Computed values

An Au interstitial (Au_i) in As2Se3 (space group C2/m) (using elemental reference phases for the atomic chemical potentials) was studied in rev-vdW-DF2 with HSE06 band edges (remark: a lower state may be missing; not checked against measurements), where its E_form (EF at midgap) equals 1.19 eV and its ground-state defect charge for EF − EV = Eg/2 equals 1 e.
Rh on a lattice site (Rh_C) in C (space group Fd-3m) (charge 0, spin 1/2, about C3v symmetry, nucleus: C with 4 C at 1.49 to 1.56 Å and 1 Rh at 2.49 Å, 1.49 Å from the atom with the most spin, mean of 3 alike) was studied in HSE06, where its A_iso(¹³C) equals -17.2 MHz, its ¹³C anisotropic hyperfine parameter b (A∥ = a + 2b) equals 0.68 MHz, its net spin within the atom's Voronoi cell equals 0.000 electrons, its PAW-sphere s spin population of the atom equals -0.003 electrons and its spin-up minus spin-down p occupation in the atom's PAW sphere equals -0.012 electrons.
Within RPBE on rescaled r2SCAN geometries, the Cl_Mo-N_i pair in Mo (space group Im-3m) (108-atom host supercell) (remark: not checked against measurements; the interaction reaches far, so further shells and periodic images may matter; only an order of magnitude, with no vibrational entropy) is found to have a log₁₀ K_pair at 100 °C (dilute-limit equilibrium ratio of pair concentration to the product of isolated-solute concentrations, all per host atom) of 14.4 and a log₁₀ K_pair at 400 °C (dilute-limit equilibrium ratio of pair concentration to the product of isolated-solute concentrations, all per host atom) of 7.8.
Within r²SCAN, interstitial O near the interface of SiO2 on Si0.75Ge0.25(001) strained to Si (1.7 Å into the Si0.75Ge0.25 from interface 1, bonded to 3 Si at charge +2, bonded to 2 Si at charge 0, Fermi level at the VBM of Si0.75Ge0.25, against O2 molecules) (remark: one site in one model; its rebonding leaves an atom further out short of a bond; not checked against measurements) is found to have a defect formation energy E_f for q = +1 of -2.95 eV.
Within HSE06, Sn on Ga's site next to interstitial F in wurtzite GaN (space group P63mc) (charge +1, spin 1/2, about C1 symmetry, nucleus: Ga with 4 N at 1.94 to 1.95 Å, 1.95 Å from the atom with the most spin) (remark: the isotropic part lacks core polarization) is found to have a smallest-magnitude principal value of the ⁶⁹Ga hyperfine tensor of -73.8 MHz, a middle principal value of A(⁶⁹Ga) by magnitude of -75.4 MHz and a largest-magnitude principal value of the ⁶⁹Ga hyperfine tensor of -80.5 MHz.
Within HISS, an As–H defect pair (As_Ga–H_i) in zinc-blende GaAs (space group F-43m) (spin magnetic moments of 0 and 1 μB in charge states +1 and 0, respectively, metastable in charge state +1) (remark: one charge is never the lowest (negative U); such values missed their lab check) is found to have a relaxation energy in charge state +1, from the equilibrium geometry of charge state 0 of 0.14 eV, a Huang-Rhys parameter for charge state +1, from the relaxed geometry of charge state 0 of 6.7, an energy of the effective phonon mode at charge +1, 1D configuration coordinate for the +1/0 transition of 21 meV, a relaxation energy in charge state 0, from the equilibrium geometry of charge state +1 of 0.15 eV, a Huang-Rhys parameter for charge state 0, from the relaxed geometry of charge state +1 of 7.0 and an energy of the effective phonon mode at charge 0, 1D configuration coordinate for the +1/0 transition of 21 meV.
Within RPBE, an N dangling bond (backed by three Ga) near the interface of Al2O3 on GaN(0001) (1.0 Å into the GaN from interface 2, the N face, (000-1), of GaN against Al2O3, total charge 0, reaction: N-H + H′2 → N-H′ + HH′) (remark: one path at one site in one model; not checked against measurements) is found to have an activation energy of the forward reaction of 2.93 eV, a reverse activation energy of 2.93 eV and an energy difference between final and initial states, E_f − Ei of 0.00 eV.
Within r²SCAN, a Ga atom (bonded to 4 O; 3.75 Å from the defect) at an O vacancy holding one H (charge +1; as H on metal; the missing O was bonded to 4 Zn; nearest metals Zn at 1.7 Å, Zn at 1.9 Å, Zn at 2.1 Å, Zn at 2.4 Å and Zn at 3.4 Å) in amorphous Ga-Zn-O with Ga:Zn = 1:2 (remark: such values missed their lab check; a learned potential made the glass) is found to have a gallium-71 quadrupolar coupling C_Q of 21.6 MHz and an electric-field-gradient (EFG) asymmetry η of 0.38.
a regular Si-Si bond near the interface of SiO2 on Si0.5Ge0.5(001) strained to Si (1.6 Å into the Si0.5Ge0.5 from interface 1, total charge 0, reaction: Si-Si + HCl → Si-Cl + H-Si) was studied in r2SCAN + harmonic transition-state theory (remark: one path at one site in one model; more than one step, with one saddle converged; only H's modes are counted; no tunnelling; not checked against measurements), where its ratio of forward rate constants for H and D, kf(H)/kf(D), at 125 °C equals 2.7, its ratio of forward rate constants for H and D, kf(H)/kf(D), at 400 °C equals 2.0, its hydrogen/deuterium rate ratio of the back reaction at 125 °C equals 2.4 and its hydrogen/deuterium rate ratio of the back reaction at 400 °C equals 1.8.
A B–Ti defect pair (B_Si–Ti_Hf) in HfSiO4 (space group I41/amd) (most favourable atomic arrangement for each defect charge) was studied in r²SCAN (remark: not checked against measurements), where its lowest principal value of the force dipole tensor at defect charge q = -1, Fermi level at the top of the valence band (positive when it dilates the crystal) equals -16.9 eV, its intermediate principal value of the elastic dipole tensor (positive = expansive) for charge state -1, Fermi level at the VBM equals -16.8 eV and its elastic dipole tensor, max. principal value (q = -1, EF at VBM, > 0 for expansion) equals -15.8 eV.
one Kr atom on free-standing monolayer h-BN with a ten-atom pore (two fused rings) whose 8 edge atoms are each terminated by one H (defect relaxes to a structure with nonequivalent sides, one referred to as upper, at the TS for threading through) was studied in r2SCAN+rVV10, where its widening of the pore, nearest-N in-plane shift away from the guest, averaged equals 0.08 Å.
TiSi2 (space group Cmcm) was studied in PBEsol on r2SCAN geometries, where its heat of formation equals -0.67 eV/atom. Measurements on TiSi2 (Fddd) find a formation enthalpy of -42.9 kcal/mol (298 K).